Calculated properties

| compound | symmetry | theory | remark | ratio of bulk modulus to shear modulus | vl [km/s] | shear-wave speed cs [km/s] | average sound speed v_avg [km/s] | TD [K] | minimum lattice thermal conductivity [W/m·K] |
|---|---|---|---|---|---|---|---|---|---|
| La2Rh4InSb3 | P-4m2 | r2SCAN meta-GGA | metallic, and in good metals electrons carry most of the heat | 3.34 | 4.36 | 2.01 | 2.27 | 242 | 0.60 |
| Sr2P7I | P2_13 | r²SCAN+rVV10 | - | 2.83 | 3.79 | 1.86 | 2.09 | 214 | 0.49 |
| Sr2Mg5In5 | Pmmm | r2SCAN meta-GGA | metallic, and in good metals electrons carry most of the heat | 1.95 | 3.80 | 2.10 | 2.34 | 231 | 0.49 |
| Ba3SrSn2 | Ibam | r2SCAN meta-GGA | - | 1.70 | 2.77 | 1.59 | 1.77 | 149 | 0.26 |
| Pd2S3 | Cmcm | r²SCAN+rVV10 | - | 2.04 | 3.52 | 1.92 | 2.14 | 235 | 0.56 |
| LaVON | P4/nmm | r2SCAN meta-GGA | metallic, and in good metals electrons carry most of the heat | 3.16 | 5.81 | 2.74 | 3.08 | 360 | 0.97 |
| ZnAlMoO4 | Cmcm | r²SCAN+U | - | 2.88 | 7.20 | 3.51 | 3.94 | 523 | 1.6 |
| Fe2Pd3Pt | Cmmm | r2SCAN meta-GGA | metallic, and in good metals electrons carry most of the heat | 2.77 | 4.85 | 2.40 | 2.69 | 330 | 0.91 |